{"compound": "CdZnSnPbAs4", "space_group": "I-4", "method": "PET-MAD-S 1.6 (machine-learned potential)", "elastic constant C44 [GPa]": 34.15, "highest zone-centre vibration of the computed cell [cm⁻¹]": 220.8, "energy of mixing from CdZnSn2As4 and CdZnPb2As4 in the I-4 structure [meV/atom]": 5.885, "Poisson's ratio (Hill average)": 0.299, "longitudinal speed of sound in a polycrystal [km/s]": 3.801, "transverse speed of sound in a polycrystal [km/s]": 2.035}